Computed values

At the HSE06 at r²SCAN's lattice level, the Be-H pair (Be_B–H_i) in cubic boron arsenide (No. 216) (defect charge 0, Cs point symmetry) shows a bond length H-Be (at the defect, 64-site cell, one k-point) of 1.388 Å.